DFT results

Task: estimate the DFT (PBEsol) result for a (010)-oriented slab of La3Pd3Ge (thickness ≈ 9 Å, indices referred to the ordered cell, Sc substituted for the outermost La).
Answer: density of states within about 0.2 eV of the Fermi energy 0.770 states/eV per atom

Q: What does hybrid DFT (HSE06) give for the (10-11) surface plane of rhombohedral AgCu8 [No. 148] (7.6 Å thick film)?
A: The density of states within about 0.2 eV of the Fermi energy is 0.251 states/eV per atom.

Q: What does DFT (PBEsol) give for Sr2Ir2Sn [C2/c]?
A: The density of states within about 0.2 eV of the Fermi energy is 0.282 states/eV per atom, the shear modulus (VRH average) is 35.99 GPa, the VRH Young's modulus is 93.71 GPa, the isotropic Poisson ratio (VRH) is 0.302, the longitudinal acoustic velocity (polycrystalline average) is 3.684 km s⁻¹ and the transverse wave speed c_T in a polycrystalline solid is 1.963 km s⁻¹.

Q: What does DFT (PBEsol) give for trigonal Pd4Cu3Al2 [No. 164]?
A: The density of states within about 0.2 eV of the Fermi energy is 0.208 states/eV per atom, the shear modulus (VRH average) is 61.69 GPa, the VRH Young's modulus is 165.9 GPa, the elastic stiffness c11 is 295.8 GPa, the elastic stiffness c12 is 141.6 GPa and the elastic stiffness c13 is 103.5 GPa.

Task: estimate the DFT (r2SCAN) result for the (110) surface plane of tetragonal Ni3AuZn2 [No. 123] (5.9 Å thick film).
Answer: density of states within about 0.2 eV of the Fermi energy 0.588 states/eV per atom

Task: estimate the DFT (r2SCAN) result for the (10-11) surface plane of rhombohedral Pt6Zn8Al [No. 148] (11.7 Å thick film).
Answer: density of states within about 0.2 eV of the Fermi energy 0.341 states/eV per atom

Q: What does MS1 give for the (110) surface of InSb-IV [Cmcm] (8.7 Å film) (remark: doubtful: the cells may differ in a second way, such as a distortion that only some of them made, so their differences needn't come from the stated change)?
A: The density of states within about 0.2 eV of the Fermi energy is 0.377 states/eV per atom.

Q: What does r2SCAN+SOC give for orthorhombic HfTi2N2 [No. 71]?
A: The density of states within about 0.2 eV of the Fermi energy is 0.389 states/eV per atom.

Q: What does DFT (PBEsol) give for the (11-20) surface plane of trigonal TiWN2 [No. 156] (6.1 Å thick film)?
A: The density of states within about 0.2 eV of the Fermi energy is 0.538 states/eV per atom.

Task: estimate the r2SCAN+rVV10 result for the (110) surface plane of triclinic Ti13Ni2 [No. 2] (8.3 Å thick film).
Answer: density of states within about 0.2 eV of the Fermi energy 1.223 states/eV per atom

Q: What does optPBE-vdW give for a (110)-oriented slab of La5ScZn4 (≈8 Å thick, Zn → Cu substitution at the outermost Zn sites)?
A: The density of states within about 0.2 eV of the Fermi energy is 1.306 states/eV per atom.

Q: What does DFT (PBEsol) give for tetragonal SrMoF6 [No. 87] (remark: doubtful: the average over energy may be far from the value at the Fermi level itself, and can even change the other way)?
A: The density of states within about 0.2 eV of the Fermi energy is 0.961 states/eV per atom.

Q: What does optB86b-vdW give for tetragonal BaGaSbF [No. 129]?
A: The density of states within about 0.2 eV of the Fermi energy is 0.185 states/eV per atom.

Q: What does DFT (PBEsol) give for a (010) film of Nb3Ru (about 9 Å thick ({110} on the underlying cubic axes), with V for the outermost Nb) (remark: doubtful)?
A: The density of states within about 0.2 eV of the Fermi energy is 1.126 states/eV per atom.

Task: estimate the r2SCAN+rVV10 result for La3IrNi2Sn3 [P-62m].
Answer: density of states within about 0.2 eV of the Fermi energy 0.405 states/eV per atom

Q: What does hybrid DFT (HSE06) give for a (110)-oriented slab of La3Ag2Zn (~11 Å thick ({110} of the parent cubic lattice), outermost La replaced by Y)?
A: The density of states within about 0.2 eV of the Fermi energy is 0.766 states/eV per atom.

Task: estimate the DFT (r2SCAN) result for the (001) surface plane of monoclinic Cr2Ta2C3 [No. 12] (9.7 Å thick film).
Answer: density of states within about 0.2 eV of the Fermi energy 0.471 states/eV per atom, degree of spin polarisation around E_F 31.85 % and largest local magnetic moment (spin contribution) 2.945 μ_B

Task: estimate the DFT (r2SCAN) result for the (10-10) surface plane of rhombohedral WCo [No. 166] (3.9 Å thick film).
Answer: density of states within about 0.2 eV of the Fermi energy 0.866 states/eV per atom, degree of spin polarisation around E_F -8.11 % and largest local magnetic moment (spin contribution) 1.899 μ_B

Q: What does hybrid DFT (HSE06) give for the (100) surface plane of tetragonal CaMgIn [No. 129] (13.3 Å thick film) (remark: doubtful)?
A: The density of states within about 0.2 eV of the Fermi energy is 0.405 states/eV per atom.

Q: What does DFT (r2SCAN) give for the (010) surface plane of orthorhombic SrPd2Bi [No. 33] (9.7 Å thick film)?
A: The density of states within about 0.2 eV of the Fermi energy is 0.488 states/eV per atom.

Q: What does hybrid DFT (HSE06) give for the (110) surface plane of tetragonal Hf2CN [No. 129] (4.6 Å thick film) (remark: doubtful)?
A: The density of states within about 0.2 eV of the Fermi energy is 0.282 states/eV per atom.

Task: estimate the SG4 result for the (100) surface of SrLa2Sn2 [P4/mbm] (4.5 Å film).
Answer: density of states within about 0.2 eV of the Fermi energy 1.139 states/eV per atom

Q: What does rVV10 give for a (0001)-oriented slab of MgGa2 (≈10 Å thick, Ga → Al substitution at the outermost Ga sites) (remark: doubtful)?
A: The density of states within about 0.2 eV of the Fermi energy is 0.466 states/eV per atom.

Task: estimate the DFT (r2SCAN) result for the (001) surface plane of orthorhombic LaCoGe2 [No. 63] (6.3 Å thick film).
Answer: density of states within about 0.2 eV of the Fermi energy 0.647 states/eV per atom

Task: estimate the r2SCAN+rVV10 result for the (10-10) surface plane of hexagonal Ti2ZnAl3 [No. 194] (8.9 Å thick film).
Answer: density of states within about 0.2 eV of the Fermi energy 0.796 states/eV per atom

Q: What does DFT (PBEsol) give for a (0001)-oriented slab of Ru2Co5 (roughly 14 Å in thickness, corresponding to a {111} face of the cubic parent)?
A: The density of states within about 0.2 eV of the Fermi energy is 1.447 states/eV per atom, the degree of spin polarisation around E_F is -35.34 % and the largest local magnetic moment (spin contribution) is 1.725 μ_B.

Task: estimate the DFT (r2SCAN) result for orthorhombic ordered Sn0.5Si1.5GeC [No. 42].
Answer: density of states within about 0.2 eV of the Fermi energy 0.235 states/eV per atom

Task: estimate the DFT (r2SCAN) result for a (001) film of Zr2ZnC (about 9 Å thick (on the ordered crystal's own axes), with Hg for the outermost Zn).
Answer: density of states within about 0.2 eV of the Fermi energy 0.512 states/eV per atom

Q: What does DFT (PBEsol) give for Co3Ni2 [R-3m]?
A: The density of states within about 0.2 eV of the Fermi energy is 1.122 states/eV per atom, the degree of spin polarisation around E_F is -72.06 %, the shear modulus (VRH average) is 118.3 GPa, the VRH Young's modulus is 304.2 GPa, the elastic stiffness c11 is 428.4 GPa and the elastic stiffness c12 is 157.0 GPa.

Q: What does DFT (PBEsol) give for tetragonal CaRuNiGa2 [No. 119]?
A: The density of states within about 0.2 eV of the Fermi energy is 0.362 states/eV per atom.

Q: What does r2SCAN+D3(BJ) give for the (100) surface plane of monoclinic Y2Al3Si2 [No. 12] (19.8 Å thick film)?
A: The density of states within about 0.2 eV of the Fermi energy is 0.399 states/eV per atom.

Task: estimate the DFT (PBEsol) result for the (001) surface plane of orthorhombic ScHfNi [No. 62] (7.6 Å thick film).
Answer: density of states within about 0.2 eV of the Fermi energy 1.158 states/eV per atom